Calculated properties

Calculations on the (10-10) surface of Pd3Au3Ag (P63/m) (12.9 Å film) with DFT (PBEsol) yield a workfunction of 5.11 eV.
Calculations on the (010) HfZrN2 surface (C2/m) (thickness t = 7.9 Å) with r²SCAN+rVV10 yield a workfunction of 4.12 eV.